N vacancy with added O near the interface of Si3N4 on the polar faces of Al0.25Ga0.75N, 1.2 Å into a-Si3N4 from interface 1, where Si3N4 meets the metal-polar (0001) face of Al0.25Ga0.75N by HISS (remark: one site in one model; shallow levels aren't counted) -> stable charge across the gap of Al0.25Ga0.75N 1 e